Formula  Space group  Method  Computed direct band gap [eV]
ordered In0.2Al0.8Sb  No. 44  HSE06  1.699